Calculated properties

compound, symmetry, system, functional, remark, E_stored (relaxed defect configuration) [eV]
ordered Si0.5Ge0.5, "F-43m, cubic", "Ge primary knock-on atom (PKA), bonded to 4 Si, 144-atom cell at 0 K, kicked about 3° off [100], 52° from pointing at a bonded neighbour, on a line that passes 1.8 Å from the Si atom 4.2 Å ahead, one trajectory after a recoil of 17.2 eV", RPBE on r2SCAN geometries, not checked against measurements, 5.50
AlN, "P6_3mc, hexagonal", "N primary knock-on atom (PKA), wurtzite structure, bonded to 4 Al, 192-atom cell at 0 K, kicked along [-0.37 1 -0.63 0.32], 20° from pointing at a bonded neighbour, on a line that passes 0.7 Å from the Al atom 1.8 Å ahead, one trajectory after a recoil of 39.1 eV", RPBE on r2SCAN geometries, not checked against measurements, 8.99
Ge, Fd-3m, "recoiling Ge atom, bonded to 4 Ge, 144-atom cell at 0 K, kicked along [-1 0.19 0], 47° from pointing at a bonded neighbour, on a line that passes 1.5 Å from the Ge atom 4.5 Å ahead, one trajectory after a recoil of 20.6 eV", RPBE on r2SCAN geometries, not checked against measurements, 4.58
SiC, P63mc, "recoiling Si atom, 4H polytype, on one of the polytype's inequivalent sites, bonded to 4 C, 192-atom cell at 0 K, kicked along [1 -0.01 -0.99 -0.23], 4° from pointing at a bonded neighbour, on a line that passes 0.1 Å from the C atom 1.9 Å ahead, one trajectory after a recoil of 20.6 eV", HSE06 on r2SCAN geometries, not checked against measurements, 10.69
SiO2, -, "O primary knock-on atom (PKA), α-quartz structure, bonded to 2 Si, 180-atom cell at 0 K, kicked about 3° off [0001], 68° from pointing at a bonded neighbour, on a line that passes 1.2 Å from the O atom 3.0 Å ahead, one trajectory after a recoil of 14.3 eV", HSE06 on r2SCAN geometries, not checked against measurements, 8.10
Si3N4, -, "Si primary knock-on atom (PKA), β-Si3N4 structure, bonded to 4 N, 182-atom cell at 0 K, kicked about 3° off [11-20], 25° from pointing at a bonded neighbour, on a line that passes 0.7 Å from the N atom 1.6 Å ahead, one trajectory after a recoil of 39.1 eV", PBEsol on r2SCAN geometries, not checked against measurements, 9.26